Simulation summary

Erbium at the gallium position in monoclinic gallium sesquioxide (Ga(oct) site, charge state 0, [defect] = 1 × 10²⁰ cm⁻³) was studied in r²SCAN + T-matrix and Boltzmann transport (remark: this method missed its lab check), where its avg. phonon-defect scattering rate (ΔIFC only, f = 1.5 THz) equals 1.5 ns⁻¹, its avg. phonon-defect scattering rate (ΔIFC only, f = 2 THz) equals 8.0 ns⁻¹, its avg. phonon-defect scattering rate (ΔIFC only, f = 3 THz) equals 70 ns⁻¹, its avg. phonon-defect scattering rate (ΔIFC only, f = 4 THz) equals 57 ns⁻¹ and its avg. phonon-defect scattering rate (ΔIFC only, f = 6 THz) equals 40 ns⁻¹.
Within r²SCAN + T-matrix and Boltzmann transport, calcium at the gallium position in wurtzite gallium mononitride ([defect] = 1×10²⁰ cm⁻³, q = -1, ignoring scattering from mobile carriers) (remark: this method missed its lab check on dopants that give free carriers; the defect's scattering is probably a little low) is found to have an avg. phonon-defect scattering rate (ΔIFC only, f = 1 THz) of 0.17 ns⁻¹, an avg. phonon-defect scattering rate (ΔIFC only, f = 1.5 THz) of 0.94 ns⁻¹, an avg. phonon-defect scattering rate (ΔIFC only, f = 2 THz) of 3.8 ns⁻¹, an avg. phonon-defect scattering rate (ΔIFC only, f = 3 THz) of 70 ns⁻¹, an avg. phonon-defect scattering rate (ΔIFC only, f = 4 THz) of 87 ns⁻¹ and an avg. phonon-defect scattering rate (ΔIFC only, f = 6 THz) of 30 ns⁻¹.
Within r²SCAN + T-matrix and Boltzmann transport, boron at the phosphorus position in zinc-blende gallium monophosphide ([defect] = 1×10²⁰ cm⁻³, q = -2, ignoring scattering from mobile carriers) (remark: this method missed its lab check on dopants that give free carriers; the defect's scattering is probably a little low) is found to have an avg. phonon-defect scattering rate (ΔIFC only, f = 0.5 THz) of 0.00074 ns⁻¹, an avg. phonon-defect scattering rate (ΔIFC only, f = 1 THz) of 0.020 ns⁻¹, an avg. phonon-defect scattering rate (ΔIFC only, f = 1.5 THz) of 0.14 ns⁻¹, an avg. phonon-defect scattering rate (ΔIFC only, f = 2 THz) of 1.1 ns⁻¹ and an avg. phonon-defect scattering rate (ΔIFC only, f = 3 THz) of 23 ns⁻¹.
Within r²SCAN + T-matrix and Boltzmann transport, a sodium substitutional in diamond (carbon) (defect conc. 1E20/cm³, zero charge, 3 unpaired e⁻) (remark: this method missed its lab check; leaves out scattering by the defect's spin or reorientation; rough, as a distortion around the defect is nearly unstable) is found to have an avg. phonon-defect scattering rate (ΔIFC only, f = 4 THz) of 690 ns⁻¹, an avg. phonon-defect scattering rate (ΔIFC only, f = 6 THz) of 27 ns⁻¹, an avg. phonon-defect scattering rate (ΔIFC only, f = 8 THz) of 18 ns⁻¹, an avg. phonon-defect scattering rate (ΔIFC only, f = 12 THz) of 51 ns⁻¹, an avg. phonon-defect scattering rate (ΔIFC only, f = 16 THz) of 130 ns⁻¹ and an avg. phonon-defect scattering rate (ΔIFC only, f = 24 THz) of 110 ns⁻¹.
Within r²SCAN + T-matrix and Boltzmann transport, Ag on Al's site in alpha-Al2O3 [R-3c] (charge -2, Ag relaxed off the site, no free-carrier scattering, 1e20 defects/cm³) (remark: this method missed its lab check on dopants that give free carriers; the defect's scattering is probably a little low) is found to have an avg. phonon-defect scattering rate (ΔIFC only, f = 2 THz) of 1.1 ns⁻¹, an avg. phonon-defect scattering rate (ΔIFC only, f = 3 THz) of 5.8 ns⁻¹, an avg. phonon-defect scattering rate (ΔIFC only, f = 4 THz) of 24 ns⁻¹, an avg. phonon-defect scattering rate (ΔIFC only, f = 6 THz) of 150 ns⁻¹, an avg. phonon-defect scattering rate (ΔIFC only, f = 8 THz) of 190 ns⁻¹ and an avg. phonon-defect scattering rate (ΔIFC only, f = 12 THz) of 210 ns⁻¹.
Within r²SCAN + T-matrix and Boltzmann transport, As on N's site in wurtzite AlN [P63mc] (charge +2, 2 unpaired electrons, no free-carrier scattering, 1e20 defects/cm³) (remark: this method missed its lab check on dopants that give free carriers; the defect's scattering is probably a little low; leaves out scattering by the defect's spin or reorientation; rough, as its electronic state depends on the k-points) is found to have an avg. phonon-defect scattering rate (ΔIFC only, f = 2 THz) of 10 ns⁻¹, an avg. phonon-defect scattering rate (ΔIFC only, f = 3 THz) of 110 ns⁻¹, an avg. phonon-defect scattering rate (ΔIFC only, f = 4 THz) of 250 ns⁻¹, an avg. phonon-defect scattering rate (ΔIFC only, f = 6 THz) of 260 ns⁻¹, an avg. phonon-defect scattering rate (ΔIFC only, f = 8 THz) of 170 ns⁻¹ and an avg. phonon-defect scattering rate (ΔIFC only, f = 12 THz) of 190 ns⁻¹.
Palladium at the carbon position in 4H-carborundum (polytype 4H, site C_h, q = +2, N_def = 1E20 cm^-3, carrier scattering excluded) was studied in PBEsol (partly with r²SCAN force constants) + T-matrix and Boltzmann transport (remark: the same calculation in r2SCAN missed its lab check on dopants that give free carriers; the defect's scattering is probably a little low; from a small supercell, whose images affect the defect strongly), where its avg. phonon-defect scattering rate (ΔIFC only, f = 2 THz) equals 1.4 ns⁻¹, its avg. phonon-defect scattering rate (ΔIFC only, f = 3 THz) equals 190 ns⁻¹, its avg. phonon-defect scattering rate (ΔIFC only, f = 4 THz) equals 150 ns⁻¹, its avg. phonon-defect scattering rate (ΔIFC only, f = 6 THz) equals 30 ns⁻¹, its avg. phonon-defect scattering rate (ΔIFC only, f = 8 THz) equals 92 ns⁻¹ and its avg. phonon-defect scattering rate (ΔIFC only, f = 12 THz) equals 90 ns⁻¹.
Within r²SCAN + T-matrix and Boltzmann transport, beryllium at the boron position in c-boron nitride ([defect] = 1×10²⁰ cm⁻³, q = -1, ignoring scattering from mobile carriers) (remark: this method missed its lab check on dopants that give free carriers; the defect's scattering is probably a little low) is found to have an avg. phonon-defect scattering rate (ΔIFC only, f = 3 THz) of 0.013 ns⁻¹, an avg. phonon-defect scattering rate (ΔIFC only, f = 4 THz) of 0.042 ns⁻¹, an avg. phonon-defect scattering rate (ΔIFC only, f = 6 THz) of 0.23 ns⁻¹, an avg. phonon-defect scattering rate (ΔIFC only, f = 8 THz) of 0.81 ns⁻¹, an avg. phonon-defect scattering rate (ΔIFC only, f = 12 THz) of 6.6 ns⁻¹ and an avg. phonon-defect scattering rate (ΔIFC only, f = 16 THz) of 37 ns⁻¹.